Calculated properties

amorphous In-Ga-O with In:Ga = 1:5, Ga atom (bonded to 4 O; 3.86 Å from the defect) at an O vacancy (charge 0; the missing O was bonded to 4 Ga; nearest metals Ga at 1.3 Å, Ga at 1.6 Å, Ga at 2.3 Å, Ga at 2.3 Å and Ga at 3.4 Å); LAK on r2SCAN geometries (remark: such values missed their lab check; a learned potential made the glass); nuclear quadrupole coupling constant C_Q of ⁷¹Ga -11.2 MHz
cubic BAs, point defect C_As, in the q = -1 charge state; r2SCAN (remark: such values missed their lab check); initial-state As 3d core-level binding-energy shift relative to the perfect crystal, averaged over 12 atoms 3.3 Å from the defect center -0.47 eV
(2,4-dimethylpentadienyl)(ethylcyclopentadienyl)ruthenium adsorbed on TiN(111), with a full layer of O in the places of the next N, and H on one O in three, undissociated, 1.08 molecules/nm²; r2SCAN+rVV10 (remark: an idealized termination); q_ads (Bader, net) 0.06 e; ΔWF on adsorption -0.46 eV
the gas-phase dissociation ZrF → Zr + F; CCSD(T)//ωB97X-D3(BJ) (remark: not checked against measurements; a ground state's spin is unsure; an atom's spin-orbit lowering may be too small); dissociation energy at 0 K 6.43 eV
InAs (F-43m), (111) ISF, free-electron density of 10×10²⁰ /cm³; r2SCAN; expansion normal to the fault plane 0.008 Å
amorphous Si2N2O slab bearing NH2 (1.7 nm⁻²), OH (3.4 nm⁻²) and NH (3.4 nm⁻²), reaction O-H* + PCl3 → O-PCl2* + HCl, surface cell area 1.18 nm²; r2SCAN+rVV10 (remark: its edge-sharing tetrahedra may be unusually reactive; one patch of a glass that a learned potential made; the slab has a lower form); length of the P-O bond created by the reaction, measured in the product 1.58 Å
the reaction Ti(CH3NCH2)(N(CH3)2)2(Cp)* → Ti(N(CH3)2)2(Cp)* + CH3NCH2* on Al-terminated Al3Ti(110); r2SCAN+rVV10//rev-vdW-DF2 (remark: the same calculation in rev-vdW-DF2 missed its lab check; may include the slab's own magnetism); reaction barrier measured from the adsorbed reactant 0.43 eV
gas-phase reaction MoCl4 + NH3 → MoCl3(NH2) + HCl; PBE0-D3(BJ) (remark: not checked against measurements; the barrier from the reactants' complex may be much higher); one-step activation enthalpy at 298 K relative to the separated reactants 48.4 kJ mol⁻¹; ΔS^‡ of the elementary step at 298 K and 1 bar, vs. separated reactants -132 J/(mol K)